{"compound": "ligand substitution [Cu(H2O)6]²⁺ + C3H4N2 ⇄ [Cu(C3H4N2)(H2O)4]²⁺ + 2 H2O in aqueous medium", "system": "ligand, in any protonation state: imidazole", "method": "r2SCAN-D4/SMD//B3LYP-D4 with 12 explicit outer waters", "remark": "the same calculation in ωB97M-V/SMD missed its lab check; the method's mean absolute error on like measurements is 1.9 log units", "log10 of the binding constant at 25 °C": 6.2}
{"compound": "wz-AlN:Zn,Mo with 12.5% Zn and 4.17% Mo as percentages of all cation sites", "system": "no applied stress, one quasirandom Al40Zn6Mo2N48 supercell, lowest-energy route found for polarity inversion of 48 f.u., path unconstrained", "method": "LDA", "remark": "not checked against measurements", "switching barrier [meV per formula unit]": 88.6}
{"compound": "diamond cubic Si", "space_group": "Fd-3m", "system": "Zn on Si's site, in its lowest form at each charge", "method": "HSE06", "isotropic principal value of the elastic dipole (positive if it expands the crystal) (charge -2, Fermi level at the valence band top) [eV]": 1.4}
{"compound": "polar orthorhombic (Pca21) HfO2 with La on 6.25% of the cation sites and Ta on 6.25% of the cation sites", "system": "(001) film at -2% biaxial strain, one quasi-random Hf28La2Ta2O64 cell", "method": "r2SCAN+rVV10", "effective coordination number of La": 6.8, "mean bond length of La [Å]": 2.347, "effective coordination number of Hf": 6.7, "mean bond length of Hf [Å]": 2.118, "effective coordination number of Ta": 6.6, "mean bond length of Ta [Å]": 2.036}